| Formula | Space group | System | Method | V/N [A^3/atom] |
|---|---|---|---|---|
| Li₂Na₂Cs₄TeSe₃ | Fmm2, no. 42 | at 1.5 GPa | MS-PBEl | 32.4 |
| Nb₃C₂P | P6₃/mmc, no. 194 | - | PET-MAD-S 1.6 (machine-learned potential) | 12.9 |